DFT results

compound  space group  case  measured  theory  remark  ionization energy [eV]
CuBSSe (010) surface  Cc  10.8 Å thin film  -  DFT-HSE06  -  5.93
stannite HgCu2GeS4 (100) surface  I-42m  5.5 Å thin film  -  DFT-r2SCAN  -  5.78
YPdAs  Pnma  (100) surface, 3.5 Å film  -  DFT-HSE06  -  2.54
silver(I) chloride (AgCl)  P4_2/mnm  (110) surface plane, 12.5 Å thin film  AgCl (Fm-3m): ionisation energy 6 eV (photoemission threshold)  DFT-HSE06  doubtful: the cells may differ in a second way, such as a distortion that only some of them made, so their differences needn't come from the stated change  7.26
Zr2N2O (100) surface  I4/mmm  6.0 Å thin film  -  DFT-PBEsol  -  4.63
BiSrNa (10-10) surface  P-62m  21.6 Å thin film  -  DFT-HSE06  -  3.17
Rb2AgTaS4  Fddd  (010) surface, 6.8 Å film  -  DFT-PBEsol  -  4.76
boron monoselenide (BSe)  -  neutral Se-site vacancy (V(Se)) in a sheet, cell size N_atoms = 36  -  TM  -  4.53
Pt2VMoSe8  P2  nanosheet, 2-layer  -  rVV10  -  5.04
AlPS4  C2/m  sheet, 3 layers  -  r2SCAN+D3(BJ)  -  6.40
MoCs2OCl5 (100) surface  I4mm  14.3 Å thin film  -  DFT-HSE06  -  6.75
indium monotelluride (InTe)  R-3m  nanosheet, 1 layer thick  -  vdW-DF2  -  5.73
HgZn3STe3  P3m1  (11-20) surface, 4.2 Å film  -  DFT-PBEsol  -  5.60
Ca2NbN3  C2/c  (001) surface, 7.9 Å film  -  DFT-HSE06  -  4.10
AlLiRb2H6 (110) surface  Fm-3m  11.3 Å thin film  -  DFT (LDA)  -  4.21
Au2RbPSe4 (010) surface  I222  12.0 Å thin film  -  r2SCAN+D3(BJ)-ATM  -  5.31
HgTl2Br4 (001) surface  C2/m  14.8 Å thin film  -  BEEF-vdW  -  6.05
InNa5O4 (010) surface  Pmmn  11.4 Å thin film  -  DFT-PBEsol  -  3.68
AlIn2As2Sb (010) surface  Cm  4.3 Å thin film  -  DFT-HSE06  -  5.53
Si2CGe (010) surface  Cm  6.6 Å thin film  -  DFT-HSE06  doubtful: this k-mesh is coarse for a metal  5.11
ULi2Br6  P-31c  nanosheet, 1 layer thick  -  LDA+U  not the ground state  7.58
Bi2ZnF12  P-1  nanosheet, 1 layer thick  -  BEEF-vdW  -  10.89
Hf3SnS8  P2/m  sheet, 2 layers  -  HSE06+D3(BJ)  -  7.18
MgCd3Zn2S6  P31m  (10-10) surface, 12.0 Å film  -  vdW-DF-cx  -  6.20